First-principles data

crystal; space group; functional; bulk modulus K [GPa]
O7 Se1 Te2; #31; r²SCAN+rVV10; 35
Ta8 Ti1 V1; #166; DFT-r2SCAN; 178
Be1 Cs1 P1; #194; DFT-r2SCAN; 45
TaNiAl; Cmcm; DFT-r2SCAN; 202
InZr2SbTe2; P-4m2; DFT-r2SCAN; 87